Simulation summary

Formula & Symmetry & Method & Result \\
\hline
tetragonal Cu₅Au₄ & I4/mmm & r2SCAN & bulk modulus B_0 157 GPa \\
triclinic Mg₇TcBe₈Si₁₆P₃₂ & P1 & r2SCAN & enthalpy of formation -0.40 eV atom⁻¹ \\